1. amorphous Ca0.5Ti0.5O1.09N0.27 on 4H-SiC: r2SCAN with hybrid band edges (remark: a learned potential made the glass) hole barrier 1.516 eV
2. orthorhombic KCuO₂ (110)/orthorhombic ZnGeN₂ (100): r2SCAN+rVV10 work of separation 1.15 J/m², shortest distance across 1.90 Å, interface dipole -3.28 eV
3. rhombohedral ZnSnF₆ (011̄2)/trigonal CaMg₂As₂ (0001): r2SCAN+rVV10 work of separation 0.55 J/m², shortest distance across 1.93 Å, interface dipole 1.73 eV
4. BeCu/Si (001) stack: r2SCAN interface energy 1.11 J/m²
5. half-Heusler DyNiSb (100)/trigonal Te (101̄0): r2SCAN+rVV10 work of separation 1.29 J/m², shortest distance across 2.40 Å, interface dipole -0.76 eV
6. cubic Mg₂Sn (111)/tetragonal SrHCl (001): r2SCAN+rVV10 work of separation 0.38 J/m², shortest distance across 2.56 Å, interface dipole 0.48 eV
7. a-HfO₂/crystalline Pd₃Ru interface, with 2 O/nm² at the interface: r2SCAN (remark: a learned potential made the glass) work function of the parted electrode 5.765 eV, unrelaxed work of separation 1.833 J/m²
8. cubic Ti₂C (100)/cubic ScPdSb (100): r2SCAN+rVV10 shortest distance across 2.37 Å, interface dipole -0.10 eV
9. HfOs/GaN (0001) stack: r2SCAN interface energy 1.51 J/m²
10. cubic Ge (110)/tetragonal InGaP₂ (100) [zincblende (110)]: r2SCAN+rVV10 work of separation 2.21 J/m², shortest distance across 2.35 Å, interface dipole -0.08 eV
11. monoclinic La₂Si₂O₇ (011) (distorted by relaxation)/face-centered cubic Pd (110): r2SCAN+rVV10 (remark: this method missed its lab check) static permittivity of the film's bulk crystal along the normal 11.3, electronic permittivity of the film's bulk crystal along the normal 3.26
12. Lu₃Si₅/Cd₂SeTe (001) stack: r2SCAN interface energy -0.39 J/m²